Compound & Symmetry & Case & Functional & Remark & Formation energy [eV] \\
\hline
Nb$_3$W$_4$ & R3, no. 146 & neutral point defect V$_{W}$ (site 2 of 2), 35-atom cell, Nb-rich & r2SCAN+D3(BJ) & - & 4.38 \\
CaY$_2$In$_9$ & P4/mmm, no. 123 & neutral point defect V$_{In}$ (site 2 of 4), 24-atom cell, from the pure elements & r2SCAN+rVV10 & doubtful & 1.20 \\